Computed values

At the PBEsol level, La2InFeO6 [R-3] (on the lattice of La2GaFeO6) shows a magnetic moment per atom of 0.1 μ_B/atom.